First-principles data

| Formula | Symmetry | System | measured | Theory | Result |
|---|---|---|---|---|---|
| orthorhombic Sc2SbS | No. 62 | - | - | r2SCAN, intrinsic part, bands filled at 300 K | r²SCAN intrinsic SHC for a spin current polarized along its flow direction 50 ħ/e S/cm; r2SCAN SHC -108 ħ/e S/cm |
| monoclinic TiCrSi4 | No. 3 | - | - | r2SCAN | magnetic moment 0.00 μB per atom |
| MgTiIn2 | P4/mmm | - | - | r2SCAN+rVV10, from the optical spectrum | free-carrier plasma frequency ωp 2.99 eV |
| orthorhombic Th6NiC4 | No. 63 | - | - | r2SCAN | room-temperature resistivity 113.7 micro-ohm cm |
| tetragonal K2AlF5(110) surface | No. 123 | - | - | r2SCAN | surface formation energy 0.41 J m-2 |
| CdInSbTe | R3m | - | - | HSE06 with spin-orbit coupling where it matters, at 300 K | valence-band DOS effective mass md* from HSE06 0.26 m₀ |
| tetragonal SrMg3SiN4 | No. 88 | - | optical gap 3.9 eV (tetragonal, UCr4C4-type) | HSE06 | theoretical minimum direct energy gap 4.15 eV; theoretical fundamental gap including spin–orbit effects 3.80 eV; mass per unit volume 3.63 g/cc; energy relative to competing phases -46 meV/atom |
| CuHgInTe3 | Cc | (22-1) surface | - | r2SCAN+rVV10 | surface formation energy 0.44 J m-2 |
| spinel Mg2SiO4(310) surface | - | - | - | r2SCAN | surface formation energy 1.81 J m-2 |
| monoclinic SnGe2O6 | No. 15 | - | - | HSE06 | theoretical minimum direct energy gap 4.36 eV; mass per unit volume 4.95 g/cc; energy relative to competing phases 48 meV/atom |
| rhombohedral InCr(BO3)2 | No. 148 | - | - | r2SCAN+U+rVV10 | volume 9.5 A^3/atom |
| tetragonal MgAl | No. 123 | - | - | r2SCAN+rVV10 | magnetic moment 0.00 μB per atom |